With r2SCAN meta-GGA, we obtain for the (11-20) face of Ba1 Co1 La2 (#164) (8.1 Å film) a work function φ of 2.5 eV.